First-principles data

- Zr5TaSi4 (P4/m): DFT (r2SCAN) average Zr Bader charge 1.22 e, average Ta Bader charge 0.23 e, average Si Bader charge -1.59 e
- Au3 Nb12 Rh1 (Pmmm): DFT (r2SCAN) average Nb Bader charge 0.59 e, average Rh Bader charge -1.72 e, average Au Bader charge -1.80 e
- Hf1 K3 Np3 S8 (R-3m): r2SCAN+rVV10 average K Bader charge 0.81 e, average Np Bader charge 1.88 e, average Hf Bader charge 2.25 e, average S Bader charge -1.29 e
- Ce2Sc2Si2C (I4/mmm): DFT (r2SCAN) average Ce Bader charge 1.47 e, average Sc Bader charge 1.61 e, average Si Bader charge -2.03 e, average C Bader charge -2.10 e
- Au4 Ba1 Ca2 Sr1 (R-3m): DFT (r2SCAN) average Ba Bader charge 1.25 e, average Sr Bader charge 1.36 e, average Ca Bader charge 1.36 e, average Au Bader charge -1.33 e
- Au1 Ca2 Sb1 (P4/mmm): r2SCAN+rVV10 average Ca Bader charge 1.39 e, average Au Bader charge -1.29 e, average Sb Bader charge -1.50 e
- As1 Sb3 Sc6 Se2 (C2/m): DFT (r2SCAN) average Sc Bader charge 1.61 e, average Sb Bader charge -1.61 e, average As Bader charge -1.85 e, average Se Bader charge -1.48 e
- Sc2 Se1 Si1 (R-3m): DFT (r2SCAN) average Sc Bader charge 1.61 e, average Si Bader charge -1.84 e, average Se Bader charge -1.39 e
- Pt1 Y1 Zn1 (Cmcm): DFT (r2SCAN) average Y Bader charge 1.73 e, average Pt Bader charge -1.75 e, average Zn Bader charge 0.03 e
- Mo2 O11 P2 (P21/m): DFT (r2SCAN) average Mo Bader charge 2.93 e, average P Bader charge 3.91 e, average O Bader charge -1.24 e
- I4 Mn1 Ra1 (I41/amd): r2SCAN+U+rVV10 average Ra Bader charge 1.56 e, average Mn Bader charge 1.18 e, average I Bader charge -0.69 e
- Au3 Ca2 Ga4 Pd1 (P-4m2): DFT (r2SCAN) average Ca Bader charge 1.46 e, average Pd Bader charge -0.64 e, average Au Bader charge -1.20 e, average Ga Bader charge 0.33 e
- Ge3 Ru2 Sc3 (Cmcm): DFT (r2SCAN) average Sc Bader charge 1.57 e, average Ru Bader charge -1.09 e, average Ge Bader charge -0.85 e
- CdAl4O7 (C2/c): DFT (r2SCAN) average Cd Bader charge 1.37 e, average Al Bader charge 2.57 e, average O Bader charge -1.66 e
- TiNb(PO4)3 (R3c): DFT (r2SCAN) average Ti Bader charge 2.50 e, average Nb Bader charge 3.04 e, average P Bader charge 3.92 e, average O Bader charge -1.44 e
- La4 N2 S2 Se1 (C2/m): r2SCAN+rVV10 average La Bader charge 1.84 e, average N Bader charge -1.65 e, average Se Bader charge -1.28 e, average S Bader charge -1.39 e